Within PBE+D3(BJ), 1T-HfSe₂ (#164) (-2% (0001) biaxial strain) is found to have a length of lattice vector a of 3.641 angstrom, a lattice parameter c of 6.110 angstrom, a ρ of 7.962 g/cm³, an average nearest-neighbour interatomic distance of 2.654 angstrom, a shortest Se–neighbor distance in the first coordination shell of 2.654 angstrom and a maximum first-shell bond length around selenium of 2.654 angstrom. When unstrained HfSe2 (P-3m1) is measured, the density is 7.46 g/cm³. When unstrained HfSe2 (octahedral coordination, P-3m1) is measured, a = 3.748, c = 6.159 Å.